| Compound | Case | Method | Remark | Result |
|---|---|---|---|---|
| CH3CH2I* → CH3CHI* + H* on Ir(111) at an hfac precoverage of 1.9 nm⁻² | 1.61 nm² cell, hfac: hexafluoroacetylacetonate | harmonic transition-state theory on r2SCAN+rVV10//rev-vdW-DF2 | the same calculation in rev-vdW-DF2 missed its lab check on clean surfaces' barriers; any barrier to entering the layer is left out | base-10 logarithm of the reaction probability per incident gas molecule at 300 °C, if not blocked by the layer 0.0 |
| the reaction Si2Cl6* → SiCl2SiCl3* + Cl* on Si-terminated tetragonal MoSi2(112) precovered with 12.1 F per nm² | 1.24 nm² cell | harmonic transition-state theory on RPBE//rev-vdW-DF2 | the surface itself rearranges; the layer rearranges into a higher form than its reference, and a lower one may exist; may include a further rebuilding of the surface; may be too fast, as any rise to the separated fragments isn't counted | base-10 logarithm of the reaction probability per incident gas molecule at 300 °C, if not blocked by the layer -62.1 |
| the reaction Al(CH3CH(CH2)CH3)2(Cp)* → Al(CH3CH(CH2)CH3)(Cp)* + CH3CH(CH2)CH3* on Al-terminated NiAl(100) | - | harmonic transition-state theory on r2SCAN+rVV10//rev-vdW-DF2 | the same calculation in rev-vdW-DF2 missed its lab check on barriers | log10 of the reactive sticking probability at 300 °C 0.0 |
| SiCl4(ad) → SiCl3(ad) + Cl(ad) on Co/Si-terminated CoSi(100) precovered with PF3 at 3.4 × 10¹⁴ cm⁻² | 1.17 nm² surface supercell | harmonic transition-state theory on r2SCAN+rVV10//rev-vdW-DF2 | the same calculation in rev-vdW-DF2 missed its lab check on clean surfaces' barriers; any barrier to entering the layer is left out; DFT didn't follow the whole path; the slab's lower magnetic state isn't used; may be too fast, as any rise to the separated fragments isn't counted | base-10 logarithm of the reaction probability per incident gas molecule at 300 °C, if not blocked by the layer -1.2 |
| bond scission in HCOOH* to give HCO* and OH* on Mo(110) with a pre-existing (CH3)3CN adlayer of density 2.9 nm⁻² | 1.75 nm² surface supercell | harmonic transition-state theory on RPBE//rev-vdW-DF2 | any barrier to entering the layer is left out | base-10 logarithm of the reaction probability per incident gas molecule at 300 °C, if not blocked by the layer -8.9 |
| reaction Rh(CH2CHCHCH2)(Cp)* → Rh(cyclo[CCHCHCHCH])(CH2CHCHCH2)* + H* on Rh(111) precovered with 10.2 O per nm² | 1.57 nm² surface supercell | harmonic transition-state theory on RPBE//rev-vdW-DF2 | only an estimate, as no saddle converged; may be too fast, as any rise to the separated fragments isn't counted | base-10 logarithm of the reaction probability per incident gas molecule at 300 °C, if not blocked by the layer -24.3 |
| the reaction (CH3)3CNH2* → CH3C(CH2)(CH3)NH2* + H* on Ru(0001) precovered with 5.9 Cl per nm² | 1.02 nm² cell | harmonic transition-state theory on rev-vdW-DF2 | this method missed its lab check on clean surfaces' barriers; any barrier to entering the layer is left out; may be too fast, as any rise to the separated fragments isn't counted | base-10 logarithm of the reaction probability per incident gas molecule at 300 °C, if not blocked by the layer -1.9 |
| H loss from SiH3CH3* to give SiH2CH3* and H* on the Si-terminated (112) facet of tetragonal-phase WSi2 already carrying 16.9 F adatoms per nm² | 1.24 nm² surface supercell | harmonic transition-state theory on rev-vdW-DF2 | this method missed its lab check on clean surfaces' barriers; the layer has a lower arrangement that the search missed; the surface itself rearranges; counts from the reactant's rearranged layer; the top may be too high, as its layer is in a higher form than the reactant's; may include a further rebuilding of the surface | base-10 logarithm of the reaction probability per incident gas molecule at 300 °C, if not blocked by the layer -17.4 |
| AlH(CH3)2_ad → AlH(CH3)_ad + CH3_ad on F-precovered Al3Ti(110) (Al-term., 15.0 F_ad/nm²) | 1.4 nm² surface supercell | harmonic transition-state theory on RPBE//rev-vdW-DF2 | the layer has a lower arrangement that the search missed; the barrier may be too high, as the path starts above the reactants' lowest state; the saddle has no imaginary mode on a rigid slab; the surface itself rearranges; the layer rearranges into a higher form than its reference, and a lower one may exist; may include a further rebuilding of the surface; the saddle is mainly another motion than the bond's breaking | base-10 logarithm of the reaction probability per incident gas molecule at 300 °C, if not blocked by the layer -19.8 |
| reaction Ru(C6H6)(chd)* → Ru(C6H6)* + chd* on Al-terminated RuAl(100) precovered with 22.3 Ru per nm² | 1.61 nm² cell, chd: 1,3-cyclohexadiene | harmonic transition-state theory on RPBE//rev-vdW-DF2 | the search may have missed a lower arrangement of the layer; no saddle, and the path may rise further; may be too fast, as any rise to the separated fragments isn't counted | log10 of the reactive sticking probability at 300 °C 0.0 |
| dissociation of adsorbed SiHCl3 into SiCl3* and H* on Si-terminated NiSi2(111) bearing 1.7 PF3 per nm² | 1.15 nm² surface supercell | harmonic transition-state theory on RPBE//rev-vdW-DF2 | may be too fast, as any rise to the separated fragments isn't counted | base-10 logarithm of the reaction probability per incident gas molecule at 300 °C, if not blocked by the layer -10.7 |
| SiH2I2* → SiHI2* + H* elementary reaction on Si-terminated PtSi ((011) facet, axes b < a < c) with an F precoverage of 10.1 per nm² | 1.58 nm² surface supercell | harmonic transition-state theory on RPBE//rev-vdW-DF2 | the layer has a lower arrangement that the search missed; the surface itself rearranges; counts from the reactant's rearranged layer; the top may be too high, as its layer is in a higher form than the reactant's; may include a further rebuilding of the surface; any barrier to entering the layer is left out | base-10 logarithm of the reaction probability per incident gas molecule at 300 °C, if not blocked by the layer -17.2 |
| the reaction SiH3N(CH3)2* → N(CH3)2* + SiH3* on Ni-terminated δ-Ni2Si(100) (axes b < a < c) precovered with 2.9 PF3 per nm² | 1.05 nm² cell | harmonic transition-state theory on optB88-vdW//rev-vdW-DF2 | the same calculation in rev-vdW-DF2 missed its lab check on clean surfaces' barriers; may be too fast, as any rise to the separated fragments isn't counted | base-10 logarithm of the reaction probability per incident gas molecule at 300 °C, if not blocked by the layer 0.0 |
| reaction Si3H8* → SiH3SiH2* + SiH3* on Ru/Si-terminated CsCl-type RuSi(110) precovered with 2.1 tmm per nm² | 0.97 nm² cell, tmm: trimethylenemethane | harmonic transition-state theory on optB88-vdW//rev-vdW-DF2 | the same calculation in rev-vdW-DF2 missed its lab check on clean surfaces' barriers; the barrier may be far too high, as the path may not begin at the reactant's lowest pose; the layer rearranges into a higher form than its reference, and a lower one may exist | base-10 logarithm of the reaction probability per incident gas molecule at 300 °C, if not blocked by the layer 0.0 |
| reaction CoCp(CO)2* → Co(CO)2* + (Cp)* on Si-terminated CoSi2(111) precovered with 6.1 Co per nm² | 1.49 nm² surface supercell | harmonic transition-state theory on rev-vdW-DF2 | this method missed its lab check on clean surfaces' barriers; may be too fast, as any rise to the separated fragments isn't counted; DFT didn't follow the whole path | log10 of the reactive sticking probability at 300 °C 0.0 |
| reaction Cu(P(CH3)3)(Cp)* → Cu(P(CH3)3)* + (Cp)* on Al-terminated θ-CuAl2(001) precovered with 3.3 (Cp) per nm² | 1.83 nm² surface supercell | harmonic transition-state theory on r2SCAN+rVV10//rev-vdW-DF2 | the same calculation in rev-vdW-DF2 missed its lab check on clean surfaces' barriers; the barrier may be far too high, as the path may not begin at the reactant's lowest pose; the surface itself rearranges; the layer rearranges into a higher form than its reference, and a lower one may exist; the search may have missed a lower arrangement of the layer; any barrier to entering the layer is left out; may be too fast, as any rise to the separated fragments isn't counted | base-10 logarithm of the reaction probability per incident gas molecule at 300 °C, if not blocked by the layer -3.5 |
| SiH4* → SiH3* + H* step on RhSi(011) with Si termination, MnP prototype, axes b < a < c, and 8.8 Cl per nm² preadsorbed | 1.58 nm² surface supercell | harmonic transition-state theory on rev-vdW-DF2 | this method missed its lab check on clean surfaces' barriers; any barrier to entering the layer is left out; the saddle is mainly another motion than the bond's breaking | base-10 logarithm of the reaction probability per incident gas molecule at 300 °C, if not blocked by the layer -4.7 |